Within DFT-r2SCAN, Ba3SrPb2O6 (P-3m1, #164) is found to have an enthalpy of formation of -2.32 eV per atom.
Cs2TiBr4I2 (Immm, #71) was studied in DFT (LDA), where its enthalpy of formation equals -2.04 eV per atom.